[r2SCAN] indium monosulfide (InS) (space group Pnnm): electron-phonon contribution to the band gap temperature coefficient at 300 K (fixed lattice) = -0.59 meV/K, fixed-lattice el-ph contribution to ΔEg(ZPR) = -95 meV, explicit electron-phonon contribution to the Eg shift at 300 K (zero-point plus thermal) = -225 meV
[r2SCAN] AsCsMg (space group P4/nmm): electron-phonon contribution to the band gap temperature coefficient at 300 K (fixed lattice) = -0.25 meV/K, fixed-lattice el-ph contribution to ΔEg(ZPR) = -73 meV, explicit electron-phonon contribution to the Eg shift at 300 K (zero-point plus thermal) = -118 meV